DFT results

At the r²SCAN+rVV10 level, the PbNiZr half-Heusler (331) surface (NM calculation) (remark: may be polar) shows a surface energy per unit area of 2.11 J/m^2.
At the r2SCAN meta-GGA level, the AlScO3 perovskite (021) surface shows a surface energy per unit area of 1.83 J/m^2.
At the r2SCAN meta-GGA level, the PtLiK3O4 (010) surface (C2/c, #15) shows a surface energy per unit area of 0.35 J/m^2.
According to r2SCAN meta-GGA, the SnBeAg2S4 (110) surface (I-42m, #121) has a surface energy per unit area of 0.45 J/m^2.
According to r²SCAN+rVV10, the (111) surface of ScCo3C (Pm-3m) has a surface energy per unit area of 2.60 J/m^2.
According to r2SCAN meta-GGA, the (0001) surface of ScMgNi (P-62m) (no spin) has a surface energy per unit area of 1.20 J/m^2.
At the r2SCAN meta-GGA level, the Ru2CaO6 (11-22) surface (P-31m, #162) shows a surface energy per unit area of 1.02 J/m^2.
At the r2SCAN meta-GGA level, the Al2Hf (110) surface (Fd-3m, #227) shows a surface energy per unit area of 1.79 J/m^2.
At the r²SCAN+rVV10 level, the Al4ScLa (10-11) surface (R-3m, #166) shows a surface energy per unit area of 1.40 J/m^2.
At the r²SCAN+rVV10 level, the Sn2BeMgP4 (116) surface (I-4, #82) (remark: may be polar) shows a surface energy per unit area of 1.05 J/m^2.
At the r²SCAN+rVV10 level, the (0001) surface of Ti3NbSn2C2 (P3m1) shows a surface energy per unit area of 2.10 J/m^2.
According to r2SCAN meta-GGA, the (102) surface of LaMgIn5 (P4/mmm) (remark: perhaps lowered by a distortion) has a surface energy per unit area of 0.65 J/m^2.